Computed values

N-containing symmetric tilt CSL boundary Σ13 (431)[-111] in fcc-Cu, 1.02 solutes per nm² of boundary by RPBE (remark: the same calculation in r2SCAN missed its lab check) -> segregation energy from its most stable site in bulk Cu (negative if bound) (most stable site) -0.55 eV